First-principles data

Compound & Symmetry & System & Functional & Remark & Result \\
\hline
CoTi$_{4}$ & I4/m & - & HSE & doubtful: it includes the strain energy of another functional's geometry & formation energy -0.03 eV atom⁻¹ \\
HfSHBr & R3m & sheet, 2 monolayers & HSE06+D3 & - & calculated minimum direct energy gap 1.732 eV; directionally averaged hole effective mass (harmonic mean) 0.547 m_e \\
CdHgSeTe & R3m & Li substituting for Cd, 14.3% Li & r²SCAN & - & unit cell dimension a 4.461 Å; lattice parameter c 22.08 Å; mean distance between the dopant and its 4 nearest neighbours 2.637 Å; per-atom volume change ΔV/V$_{0}$ -1.821 % \\
PbMg$_{2}$Ba$_{2}$Ge & Imma & - & PET-OMAD-S (machine-learned potential) & - & formation energy -0.52 eV atom⁻¹ \\